Calculated properties

NaAuI2 (R-3m)
functional: r²SCAN shifted to the HSE06 gap with spin–orbit coupling
no(589 nm): 1.82
index of refraction for c-polarized light (589 nm): 2.26

Bi2MgSnO6 (R3)
functional: r²SCAN shifted to the HSE06 gap
no(589 nm): 2.32
index of refraction for c-polarized light (589 nm): 2.27

CoFeF5 (Immm)
functional: r²SCAN+U shifted to the HSE06 gap
index of refraction for a-polarized light (589 nm): 1.58
index of refraction for b-polarized light (589 nm): 1.57
index of refraction for c-polarized light (589 nm): 1.63

Cs2BaNp2O7 (I4/mmm)
functional: r²SCAN shifted to the HSE06 gap
no(589 nm): 1.97
index of refraction for c-polarized light (589 nm): 2.02

LiCuO2 (C2/m)
functional: r²SCAN shifted to the HSE06 gap
RI at 589 nm (vibration direction 7° from a): 1.78
principal refractive index at 589 nm (axis nearly normal to the ab plane): 2.71
index of refraction for b-polarized light (589 nm): 2.94

Cs2KSb (P63/mmc)
functional: r²SCAN+rVV10 shifted to the HSE06 gap
no(589 nm): 2.33
index of refraction for c-polarized light (589 nm): 3.03

Ge3AsP2 (C2/m)
functional: r²SCAN+rVV10 shifted to the HSE06 gap
n(589 nm) for E ⊥ bc: 3.84
index of refraction for b-polarized light (589 nm): 3.99
index of refraction for c-polarized light (589 nm): 4.03

BiInO3 (R3c)
functional: r²SCAN shifted to the HSE06 gap
no(589 nm): 2.36
index of refraction for c-polarized light (589 nm): 2.29

C11H17N3O4S (P-1)
functional: r²SCAN+rVV10 shifted to the HSE06 gap
RI at 589 nm (vibration direction 26° from a): 1.57
principal refractive index at 589 nm (42° from b): 1.84
principal refractive index at 589 nm (49° from b): 2.27

MgAlH5 (C2221)
functional: r²SCAN shifted to the HSE06 gap
index of refraction for a-polarized light (589 nm): 1.98
index of refraction for b-polarized light (589 nm): 2.04
index of refraction for c-polarized light (589 nm): 1.99

C5H4N4S (Ibam)
functional: r²SCAN+rVV10 shifted to the HSE06 gap
index of refraction for a-polarized light (589 nm): 2.37
index of refraction for b-polarized light (589 nm): 2.18
index of refraction for c-polarized light (589 nm): 1.61

RbKNaBP2 (C2/m)
functional: r²SCAN+rVV10 shifted to the HSE06 gap
index of refraction for b-polarized light (589 nm): 2.04
n(589 nm, E ⊥ ab): 2.44
index of refraction for a-polarized light (589 nm): 2.69

Rb2Ag2ThTe4 (C2/m)
functional: r²SCAN+rVV10 shifted to the HSE06 gap
n(589 nm, E ⊥ ab): 2.87
index of refraction for a-polarized light (589 nm): 3.14
index of refraction for b-polarized light (589 nm): 3.17

Sc6UO12 (R-3)
functional: r²SCAN shifted to the HSE06 gap
no(589 nm): 2.12
index of refraction for c-polarized light (589 nm): 2.06

CsZnMnF6 (Imma)
functional: r²SCAN+U shifted to the HSE06 gap
index of refraction for a-polarized light (589 nm): 1.56
index of refraction for b-polarized light (589 nm): 1.50
index of refraction for c-polarized light (589 nm): 1.56

PaNbVO6 (P-31c)
functional: r²SCAN+U shifted to the HSE06 gap
no(589 nm): 3.12
index of refraction for c-polarized light (589 nm): 3.20

LaCuSnTeSe2 (Cmcm)
functional: r²SCAN+rVV10 shifted to the HSE06 gap
index of refraction for a-polarized light (589 nm): 4.52
index of refraction for b-polarized light (589 nm): 4.70
index of refraction for c-polarized light (589 nm): 3.68

LuAgTe2 (P-3m1)
functional: r²SCAN+rVV10 shifted to the HSE06 gap
no(589 nm): 4.29
index of refraction for c-polarized light (589 nm): 4.21

RaCu3O4 (Cmmm)
functional: r²SCAN shifted to the HSE06 gap
index of refraction for a-polarized light (589 nm): 2.68
index of refraction for b-polarized light (589 nm): 2.57
index of refraction for c-polarized light (589 nm): 1.82

RaGdCl5 (C2/c)
functional: r²SCAN+rVV10 shifted to the HSE06 gap
RI at 589 nm (43° from the c axis): 1.82
RI at 589 nm (vibration direction 46° from a): 1.85
index of refraction for b-polarized light (589 nm): 1.85

Ca2CuO2Cl (R-3m)
functional: r²SCAN shifted to the HSE06 gap
no(589 nm): 1.97
index of refraction for c-polarized light (589 nm): 1.85

BaSrGeO4 (P212121)
functional: r²SCAN shifted to the HSE06 gap
index of refraction for a-polarized light (589 nm): 1.82
index of refraction for b-polarized light (589 nm): 1.85
index of refraction for c-polarized light (589 nm): 1.83

RbLiPaSe3 (Cmcm)
functional: r²SCAN+rVV10 shifted to the HSE06 gap
index of refraction for a-polarized light (589 nm): 2.36
index of refraction for b-polarized light (589 nm): 2.15
index of refraction for c-polarized light (589 nm): 2.30

Sr2NAt (R-3m)
functional: r²SCAN+rVV10 shifted to the HSE06 gap
no(589 nm): 2.50
index of refraction for c-polarized light (589 nm): 2.56

KScF4 (C2/m)
functional: r²SCAN shifted to the HSE06 gap
index of refraction for b-polarized light (589 nm): 1.41
RI at 589 nm (20° from the c axis): 1.42
RI at 589 nm (vibration direction 38° from a): 1.43

Ca2Nb2O7 (P-1)
functional: r²SCAN shifted to the HSE06 gap
principal refractive index at 589 nm (16° from b): 1.89
principal refractive index at 589 nm (axis close to the bc-plane normal): 1.93
RI at 589 nm (9° from the c axis): 1.96

Rb6CaO4 (P63mc)
functional: r²SCAN shifted to the HSE06 gap
no(589 nm): 1.80
index of refraction for c-polarized light (589 nm): 1.83

NaHF2 (R-3m)
functional: r²SCAN shifted to the HSE06 gap
no(589 nm): 1.27
index of refraction for c-polarized light (589 nm): 1.34
expt.: refractive index 1.331 (at 589 nm, greatest principal value), refractive index 1.33 (single crystal, at 589 nm, along c)

Na5TaS4Br2 (Amm2)
functional: r²SCAN+rVV10 shifted to the HSE06 gap
index of refraction for a-polarized light (589 nm): 1.97
index of refraction for b-polarized light (589 nm): 2.00
index of refraction for c-polarized light (589 nm): 2.02

KNaB2Cl8 (R-3)
functional: r²SCAN+rVV10 shifted to the HSE06 gap
no(589 nm): 1.71
index of refraction for c-polarized light (589 nm): 1.70

ZnV3O7 (Pnma)
functional: r²SCAN+U shifted to the HSE06 gap
index of refraction for a-polarized light (589 nm): 2.21
index of refraction for b-polarized light (589 nm): 2.11
index of refraction for c-polarized light (589 nm): 2.01

Rb4HfO4 (P-1)
functional: r²SCAN shifted to the HSE06 gap
principal refractive index at 589 nm (9° from b): 1.69
RI at 589 nm (21° from the c axis): 1.70
RI at 589 nm (vibration direction 24° from a): 1.70